Calculated properties

- ScCdAgSe₃ (Cm, no. 8): DFT (PBEsol) formation energy -0.79 eV per atom